rhombohedral Mg$_5$ZnO$_6$ in #155, oxygen-site hydrogen (site 1 of 3), 1 of 24 replaced / r2SCAN-L (remark: doubtful: it includes the strain energy of another functional's geometry) / substitutional energy 6.76 eV
rhombohedral perovskite KNbO$_3$, potassium-site zirconium, 1 of 7 replaced / r2SCAN meta-GGA / substitutional energy 0.05 eV
In3N2P in P1, Ge substituting for N (site 3 of 4), 1 in 8 / HSE06 hybrid DFT (remark: doubtful: it includes the strain energy of another functional's geometry) / substitutional energy 0.98 eV
orthorhombic Nb$_2$Al$_3$ in #43, aluminum-site zinc (10-fold site), 1 of 18 replaced / r2SCAN meta-GGA / substitutional energy 0.17 eV
tetragonal Ti$_2$Ag in #139, titanium-site yttrium, 1 of 18 replaced / DFT-LDA (remark: doubtful: it includes the strain energy of another functional's geometry) / substitutional energy 0.73 eV
hexagonal LuCuO$_2$ in #194, lutetium-site strontium, 1 of 8 replaced / MACE-MPA-0 (machine-learned potential) / substitutional energy 3.20 eV
orthorhombic In$_2$Ga$_4$AlSb$_7$ in #44, antimony-site tin (next to 1 Ga and 3 In), 1 of 14 replaced / optPBE-vdW / substitutional energy 0.59 eV
MgAg2SnSe4 in I-42m, Cd substituting for Ag, 1 in 10 / r2SCAN+rVV10 / substitutional energy -0.34 eV
β-Sr$_2$SiO$_4$, strontium-site ruthenium (17-fold site), 1 of 8 replaced / optB86b-vdW (remark: doubtful: it includes the strain energy of another functional's geometry) / substitutional energy 9.13 eV
hexagonal Ti$_4$SnC$_2$Se in #187, titanium-site molybdenum (site 1 of 2), 1 of 16 replaced / SevenNet-l3i5 (machine-learned potential) / substitutional energy 1.68 eV
Cu3Au-type TiIr$_3$, titanium-site rhodium, 1 of 8 replaced / r2SCAN meta-GGA / substitutional energy 3.43 eV
hexagonal Mg$_2$Ni$_3$In$_3$ in #193, indium-site germanium, 1 of 12 replaced / DFT-LDA (remark: doubtful: it includes the strain energy of another functional's geometry) / substitutional energy -0.23 eV
tetragonal YPd$_3$Ga$_4$ in #123, gallium-site silicon, 1 of 16 replaced / SG4 (remark: doubtful: it includes the strain energy of another functional's geometry) / substitutional energy -0.10 eV
trigonal Ta$_2$NbB$_6$ in #162, tantalum-site zirconium, 1 of 6 replaced / BEEF-vdW / substitutional energy -1.09 eV
cubic AgCu$_4$Bi in #216, copper-site palladium, 1 of 16 replaced / r2SCAN meta-GGA / substitutional energy -0.48 eV
cinnabar (HgS), sulfur-site carbon, 1 of 12 replaced / HSE06+D3(BJ) / substitutional energy 6.33 eV